Compound & System & Functional & Remark & Molecular adsorption energy (negative if bound) [eV] \\
\hline
α-cristobalite SiO2(101) surface with a single-silanol density of 4.9 nm⁻² & (dimethylamino)trimethylsilane adsorbed, surface cell area 1.63 nm² & r2SCAN+rVV10 & not checked against measurements & -1.02 \\